Cd1 F6 Mn1 Pb1 in P312, trigonal
functional: PET-OMat-S (machine-learned potential)
remark: without LO-TO splitting
highest-frequency Γ mode without LO–TO splitting: 387 cm⁻¹

Al1 Co3 Cu1 Ti1 in Amm2, orthorhombic
functional: EAM (force field)
remark: without LO-TO splitting
highest-frequency Γ mode without LO–TO splitting: 324 cm⁻¹

ordered In0.5Ga1.5Se2Te in Cm, monoclinic
functional: PET-OMAD-S+D3(BJ) (machine-learned potential)
remark: without LO-TO splitting
highest-frequency Γ mode without LO–TO splitting: 275 cm⁻¹

Co1 Mn1 Si2 Ti1 in I-4m2, tetragonal
functional: MACE-MPA-0 (machine-learned potential)
remark: without LO-TO splitting
highest-frequency Γ mode without LO–TO splitting: 467 cm⁻¹

Co2 Ta1 Ti5 in P-4m2, tetragonal
functional: PET-OMat-S (machine-learned potential)
remark: without LO-TO splitting
highest-frequency Γ mode without LO–TO splitting: 315 cm⁻¹

ordered Al2Te1.5Se1.5 in Cm, monoclinic
functional: MACE-MPA-0 (machine-learned potential)
remark: without LO-TO splitting
highest-frequency Γ mode without LO–TO splitting: 382 cm⁻¹

plutonium (Pu) in Fddd, orthorhombic, +3.6% biaxial (010) strain at constant perpendicular cell length
functional: MACE-MPA-0 (machine-learned potential)
remark: without LO-TO splitting
highest-frequency Γ mode without LO–TO splitting: 126 cm⁻¹

C7H5IO2 in P21, monoclinic
functional: r²SCAN+D3(BJ)
remark: without LO-TO splitting
highest-frequency Γ mode without LO–TO splitting: 3191 cm⁻¹

Cs3 F1 Po1 in Pm-3m, cubic
functional: DFT (LDA)
remark: without LO-TO splitting
highest-frequency Γ mode without LO–TO splitting: 185 cm⁻¹

Co3 Ni2 Ru3 in Immm, orthorhombic
functional: DFT-PBEsol
remark: without LO-TO splitting
highest-frequency Γ mode without LO–TO splitting: 251 cm⁻¹

Ba1 Fe1 O6 Sc1 Sr1 in F-43m, cubic
functional: DFT-PBEsol
remark: not the ground state; without LO-TO splitting
highest-frequency Γ mode without LO–TO splitting: 747 cm⁻¹

Mg1 Rh2 S4 in Fd-3m, cubic
functional: PET-OMat-S (machine-learned potential)
remark: without LO-TO splitting
highest-frequency Γ mode without LO–TO splitting: 382 cm⁻¹

Cd6 S5 Te1 in P31m, trigonal
functional: DFT-r2SCAN
remark: without LO-TO splitting
highest-frequency Γ mode without LO–TO splitting: 289 cm⁻¹

YCo2NiGa4 in R-3m
functional: DFT-PBEsol
remark: without LO-TO splitting
highest-frequency Γ mode without LO–TO splitting: 253 cm⁻¹

Ga3 Gd1 Pd2 in P6/mmm, hexagonal
functional: DFT-PBEsol
remark: without LO-TO splitting
highest-frequency Γ mode without LO–TO splitting: 273 cm⁻¹

Lu3 S1 Se2 in Immm, orthorhombic
functional: PET-MAD-S 1.6 (machine-learned potential)
remark: without LO-TO splitting
highest-frequency Γ mode without LO–TO splitting: 293 cm⁻¹